Calculated properties

With r2SCAN with semicore states, we obtain for an O atom (bonded to 3 In and 1 Zn at 1.99 to 2.31 Å) in a-In–Ga–Zn–O with cation ratio In:Ga:Zn = 3:1:2 (defect-free, quenched sample 7) (remark: such values missed their lab check; a learned potential made the glass) an oxygen-17 quadrupolar coupling C_Q of 2.67 MHz.

Calculations on CaRh2Ge2 (I4/mmm) (averaged over orientations, single crystal with fully diffuse surfaces) with r2SCAN + a Boltzmann size-effect model (remark: not checked against measurements; its bulk resistivity comes from a calculation that missed its lab check) yield a thin-film resistivity at 295 K and 5 nm thickness of 32.0 μΩ-cm, a thin-film resistivity at 295 K and 10 nm thickness of 23.5 μΩ-cm, a thin-film resistivity at 295 K and 20 nm thickness of 18.7 μΩ-cm and a thin-film resistivity at 295 K and 50 nm thickness of 15.8 μΩ-cm.

With HSE06, we obtain for a Si dangling bond (backed by two Si and one O) with P in place of the Si near the interface of Al2O3 on Si(001) (0.6 Å into the Si from interface 1, the upper (001) face of Si against Al2O3) (remark: one site in one model; this method missed its lab check) a trap energy ET − EV for the 0/-1 transition, referenced to the Si valence band of 0.65 eV.

Calculations on an isolated neutral Be–Al atom pair (lowest electronic state found, relative to the separate atoms) with scalar-relativistic Hartree-Fock (remark: not checked against measurements) yield a V(r = 0.05 Å) of 10735.5 eV, a V(r = 0.07 Å) of 6878.3 eV, a V(r = 0.1 Å) of 4117.1 eV, a V(r = 0.125 Å) of 2899.0 eV, a V(r = 0.15 Å) of 2136.7 eV and a V(r = 0.2 Å) of 1285.7 eV.

With rev-vdW-DF2, we obtain for SiH4 adsorbed on N(CH3)2-precovered Mo(110) with 2.7 N(CH3)2 per nm² (1.12 nm² cell) (remark: the layer rearranges into a higher form than its reference, and a lower one may exist; an adsorbed state may be short-lived; it may split as it lands) a q_ads (Bader) of -0.75 e, an adsorption-induced work function change of 0.03 eV and a top harmonic vibrational frequency of the adsorbed species of 2109 cm⁻¹.

With RPBE//rev-vdW-DF2, we obtain for the reaction Ir(Me-amd)(CO)2* → Ir(Me-amd)(CO)* + CO* on Al/Ir-terminated IrAl(110) (Me-amd: N,N'-dimethylacetamidinate) an activation energy (Ea) relative to the adsorbed reactant state of 0.01 eV and an ETS − E(gas-phase reactant) of -0.92 eV.

With PBE0-D3(BJ) on r2SCAN+rVV10 geometries, we obtain for the reaction Si-O + H2O → Si-OH + H-O of one molecule with one Si-O bond in amorphous SiOₓ with x = 1.5 (modelled as Si44O66) (at one 1.6 Å bond picked as typical, with the attacked Si bonded to 4 O, and the leaving O to 2 Si at an angle of 156° to the bond) (remark: barely checked against measurements; the glass is a bond-switching model; probably about 0.2 eV too low, to judge by coupled cluster on molecules; the attacked bond doesn't fully break; a higher saddle may lie on the way) a TS energy (relative to the isolated molecule and bare glass) of 1.44 eV and a transition-state energy above the molecule's lowest state beside the bond of 1.32 eV.

Calculations on the reaction Ru(C6H6)(chd) → Ru(C6H6)* + chd (Ru(C6H6)(chd) = (benzene)(1,3-cyclohexadiene)ruthenium) at a full inhibitor layer of bis(dimethylamino)dimethylsilane (bound by SiMe2(NMe2)2 + H* → SiC4H12N* + C2H7N; 2.1 per nm²) on amorphous SiO2 with 4.1 OH/nm² (1.45 nm² cell, gas at 10 Pa) with transition-state theory on rev-vdW-DF2//r2SCAN+rVV10 (remark: not checked against measurements; from a constrained structure, not a true saddle; includes a rearrangement of the surface; one patch of a glass that a learned potential made; the constraint may raise the top; the products lie above the transition state; the slab has a lower form; with estimated vibrations) yield a log10 of the forward rate constant from the adsorbed state (s⁻¹) at 250 °C of -21.7.